mBEEF predicts that monoclinic BaO12Ru2SrTe2 (C2, No. 5) (remark: doubtful: it includes the strain energy of another functional's geometry) has an E_mix (ref. SrRuTeO6 and BaRuTeO6, both P312) of 6.127 meV per atom.